Relaxed structures from a DFT study of an adlayer of CO on Al-terminated NiAl(100)

They can include metastable forms and reference structures, such as a clean host or a free molecule. Learned potentials proposed many of the starting structures, and made any amorphous part.

A slab (Al48C16Ni36O16), relaxed in rev-vdW-DF2 with the first 48 atoms held:
116
Lattice="10.3862 0 0 -3.9947 9.5872 0 0 0 27.5" pbc="T T F"
Al 1.997 0.4 6
Al 5.992 1.198 6
Al -0.399 1.997 6
Al 3.595 2.796 6
Al 7.59 3.595 6
Al 1.198 4.394 6
Al 5.193 5.193 6
Al -1.198 5.992 6
Al 2.796 6.791 6
Al 6.791 7.59 6
Al 0.399 8.389 6
Al 4.394 9.188 6
Ni 0 0 7.44
Ni 3.995 0.799 7.44
Ni 7.989 1.598 7.44
Ni 1.598 2.397 7.44
Ni 5.593 3.196 7.44
Ni -0.799 3.995 7.44
Ni 3.196 4.794 7.44
Ni 7.19 5.593 7.44
Ni 0.799 6.392 7.44
Ni 4.794 7.19 7.44
Ni -1.598 7.989 7.44
Ni 2.397 8.788 7.44
Al 1.997 0.4 8.881
Al 5.992 1.198 8.881
Al -0.399 1.997 8.881
Al 3.595 2.796 8.881
Al 7.59 3.595 8.881
Al 1.198 4.394 8.881
Al 5.193 5.193 8.881
Al -1.198 5.992 8.881
Al 2.796 6.791 8.881
Al 6.791 7.59 8.881
Al 0.399 8.389 8.881
Al 4.394 9.188 8.881
Ni 0 0 10.321
Ni 3.995 0.799 10.321
Ni 7.989 1.598 10.321
Ni 1.598 2.397 10.321
Ni 5.593 3.196 10.321
Ni -0.799 3.995 10.321
Ni 3.196 4.794 10.321
Ni 7.19 5.593 10.321
Ni 0.799 6.392 10.321
Ni 4.794 7.19 10.321
Ni -1.598 7.989 10.321
Ni 2.397 8.788 10.321
Al 2.003 0.392 11.72
Al 5.985 1.199 11.721
Al -0.398 2.002 11.714
Al 3.6 2.789 11.72
Al 7.583 3.596 11.721
Al 1.2 4.399 11.713
Al 5.198 5.185 11.72
Al -1.205 5.993 11.721
Al 2.798 6.796 11.714
Al 6.797 7.582 11.72
Al 0.392 8.389 11.721
Al 4.395 9.192 11.714
Ni 0.035 0 13.159
Ni 3.97 0.752 13.17
Ni 7.976 1.638 13.168
Ni 1.632 2.397 13.158
Ni 5.568 3.149 13.17
Ni -0.811 4.033 13.167
Ni 3.23 4.795 13.158
Ni 7.166 5.546 13.17
Ni 0.787 6.431 13.167
Ni 4.83 7.191 13.159
Ni -1.623 7.943 13.17
Ni 2.383 8.829 13.168
Al -0.397 1.996 14.519
Al 1.201 4.394 14.518
Al 2.799 6.791 14.518
Al 4.397 9.188 14.519
Al 2.011 0.376 14.663
Al 5.978 1.208 14.685
Al 3.609 2.773 14.661
Al 7.576 3.605 14.684
Al 5.207 5.17 14.662
Al -1.212 6.001 14.683
Al 6.805 7.566 14.664
Al 0.386 8.398 14.684
C 4.575 1.578 16.326
C 6.171 3.975 16.325
C -2.619 6.375 16.325
C -1.02 8.771 16.325
C 1.874 1.355 16.414
C 6.992 1.395 16.431
C -0.634 1.586 16.434
C 3.473 3.749 16.413
C 8.588 3.794 16.43
C 0.963 3.983 16.433
C 5.069 6.146 16.414
C -0.202 6.19 16.429
C 2.561 6.379 16.433
C 6.666 8.546 16.415
C 1.397 8.584 16.43
C 4.159 8.776 16.434
O 4.48 1.46 17.483
O 6.077 3.857 17.483
O 7.674 6.256 17.483
O -1.113 8.653 17.483
O 1.924 1.502 17.559
O 7.106 1.507 17.575
O 9.691 1.473 17.578
O 0.903 3.869 17.577
O 3.521 3.897 17.557
O 8.703 3.905 17.574
O -0.087 6.301 17.573
O 2.5 6.263 17.577
O 5.118 6.294 17.558
O 1.512 8.696 17.574
O 4.098 8.66 17.578
O 6.716 8.693 17.56

A slab (Al48C16Ni36O16), relaxed in rev-vdW-DF2 with the first 48 atoms held:
116
Lattice="10.3862 0 0 -3.9947 9.5872 0 0 0 27.5" pbc="T T F"
Al 1.997 0.4 6
Al 5.992 1.198 6
Al -0.399 1.997 6
Al 3.595 2.796 6
Al 7.59 3.595 6
Al 1.198 4.394 6
Al 5.193 5.193 6
Al -1.198 5.992 6
Al 2.796 6.791 6
Al 6.791 7.59 6
Al 0.399 8.389 6
Al 4.394 9.188 6
Ni 0 0 7.44
Ni 3.995 0.799 7.44
Ni 7.989 1.598 7.44
Ni 1.598 2.397 7.44
Ni 5.593 3.196 7.44
Ni -0.799 3.995 7.44
Ni 3.196 4.794 7.44
Ni 7.19 5.593 7.44
Ni 0.799 6.392 7.44
Ni 4.794 7.19 7.44
Ni -1.598 7.989 7.44
Ni 2.397 8.788 7.44
Al 1.997 0.4 8.881
Al 5.992 1.198 8.881
Al -0.399 1.997 8.881
Al 3.595 2.796 8.881
Al 7.59 3.595 8.881
Al 1.198 4.394 8.881
Al 5.193 5.193 8.881
Al -1.198 5.992 8.881
Al 2.796 6.791 8.881
Al 6.791 7.59 8.881
Al 0.399 8.389 8.881
Al 4.394 9.188 8.881
Ni 0 0 10.321
Ni 3.995 0.799 10.321
Ni 7.989 1.598 10.321
Ni 1.598 2.397 10.321
Ni 5.593 3.196 10.321
Ni -0.799 3.995 10.321
Ni 3.196 4.794 10.321
Ni 7.19 5.593 10.321
Ni 0.799 6.392 10.321
Ni 4.794 7.19 10.321
Ni -1.598 7.989 10.321
Ni 2.397 8.788 10.321
Al 1.994 0.38 11.72
Al -0.437 1.986 11.738
Al 3.617 2.814 11.733
Al 1.2 4.435 11.748
Al 5.19 5.174 11.72
Al 2.759 6.78 11.738
Al 6.813 7.608 11.733
Al 4.396 9.229 11.748
Al 6.006 1.206 11.765
Al 7.587 3.562 11.757
Al -1.184 6 11.765
Al 0.396 8.356 11.757
Ni 3.989 0.797 12.99
Ni 7.185 5.59 12.99
Ni 1.561 2.433 13.08
Ni -0.755 3.96 13.123
Ni 4.757 7.227 13.08
Ni 2.441 8.754 13.123
Ni 3.232 4.784 13.157
Ni -3.958 9.578 13.157
Ni 7.859 1.603 13.346
Ni 0.668 6.396 13.346
Ni 5.673 3.127 13.405
Ni -1.518 7.92 13.405
Al 1.945 0.414 14.595
Al -0.385 1.993 14.6
Al 5.141 5.208 14.595
Al 2.81 6.786 14.599
Al 3.512 2.994 14.693
Al 7.822 3.692 14.701
Al 1.149 4.405 14.719
Al 6.707 7.787 14.693
Al 0.631 8.486 14.701
Al 4.345 9.199 14.719
C 3.778 1.087 14.868
C 6.974 5.88 14.868
Al 6.264 1.558 15.324
Al -0.927 6.352 15.324
O 4.795 0.499 15.675
O 7.991 5.292 15.675
C 9.483 0.725 16.216
C 0.642 2.956 16.202
C 2.293 5.519 16.216
C 3.838 7.75 16.202
C 8.259 3.077 16.647
C 1.068 7.871 16.647
C 2.022 0.314 16.654
C 5.218 5.107 16.653
C 3.518 3.136 16.753
C 6.714 7.929 16.753
C 7.019 0.516 16.951
C -0.17 5.31 16.951
C 5.721 2.478 17.208
C -1.47 7.271 17.208
O 0.77 2.735 17.349
O 3.966 7.529 17.349
O 9.731 0.689 17.367
O 2.541 5.482 17.367
O 2.443 0.479 17.706
O 5.638 5.273 17.706
O 3.199 3.012 17.848
O 8.46 3.053 17.782
O 1.269 7.846 17.782
O 6.394 7.804 17.848
O 7.232 0.277 18.056
O 0.042 5.07 18.055
O 5.825 2.64 18.341
O -1.366 7.433 18.342
